Computed values

| Formula | Space group | Theory | Real dielectric function ε1(633 nm) | ε″(633 nm) |
|---|---|---|---|---|
| La2Rh2Si | C2/c | DFT (r2SCAN) | 2.4 | 21 |